Computed values

| Formula | Space group | Case | Method | Remark | Result |
|---|---|---|---|---|---|
| GaInPSb | Pmm2 | +1% biaxial strain in the (001) plane | DFT (PBE) | - | E(ε) − E(0) 1.317 meV per atom; mean in-plane stress (negative in compression) 0.772 GPa |
| AlInSeTe₂ | - | freestanding sheet, on the lattice of SbInSeTe2 | DFT (PBEsol) | doubtful | DOS near EF (about ±0.2 eV) 0.280 states/eV per atom |
| CNb₂S₂ | - | freestanding sheet, +2% uniaxial strain along a shortest lattice vector | DFT-LDA | - | DOS near EF (about ±0.2 eV) 0.283 states/eV per atom; E(ε) − E(0) 4.389 meV per atom; uniaxial membrane stress (negative in compression) 4.171 N/m |
| In2GaAlS5O | Cm | -2.4% uniaxial strain along [010] | r2SCAN meta-GGA | - | E(ε) − E(0) 4.789 meV per atom; σ (uniaxial, tension positive) -3.309 GPa |